At the r2SCAN+rVV10 level, NaNdSe<sub>2</sub> (space group No. 166) shows a volume of 26.9 Å³/atom.
According to r2SCAN+rVV10, Cd<sub>2</sub>NF (space group No. 141) has a volume of 14.2 Å³/atom.
At the r²SCAN level, Be<sub>5</sub>O<sub>4</sub>Te (space group No. 113) shows a volume of 10.5 Å³/atom.
According to r²SCAN, MgTi<sub>2</sub>N<sub>3</sub> (space group No. 164) has a volume of 9.7 Å³/atom.
At the r²SCAN level, Hf<sub>4</sub>MoN<sub>5</sub> (space group No. 87) shows a volume of 11.3 Å³/atom.
According to r²SCAN, Y<sub>2</sub>AgSiAs (space group No. 160) has a volume of 22.6 Å³/atom.
At the r²SCAN level, Ti<sub>2</sub>(CN<sub>2</sub>)N<sub>2</sub> (space group No. 139) shows a volume of 15.2 Å³/atom.
At the r2SCAN+rVV10 level, KY2Zr3N6 (space group P-3m1) shows a volume of 13.8 Å³/atom.
According to r²SCAN, MgNb<sub>2</sub>Se<sub>4</sub> (space group No. 60) has a volume of 20.8 Å³/atom.
According to r²SCAN, Li<sub>14</sub>UZr<sub>6</sub>N<sub>14</sub> (space group No. 147) has a volume of 10.3 Å³/atom.
At the r2SCAN+rVV10 level, MgBeInAsTe<sub>2</sub> (space group No. 186) shows a volume of 27.6 Å³/atom.
At the r2SCAN+rVV10 level, AgCd<sub>2</sub>AlS<sub>4</sub> (space group No. 31) shows a volume of 23.0 Å³/atom.